Task: estimate the harmonic transition-state theory on RPBE//rev-vdW-DF2 result for HI* → H* + I* on PF3-precovered Mo(110) (3.6 PF3/nm²) (1.12 nm² cell) (remark: the saddle is mainly another motion than the bond's breaking).
Answer: log10(k_f/s⁻¹) at 200 °C 13.0, log10(k_f/s⁻¹) at 300 °C 13.1, log10(k_f/s⁻¹) at 400 °C 13.1 and 300 °C reverse rate constant per site at unit coverages, log10(k/s⁻¹) -7.5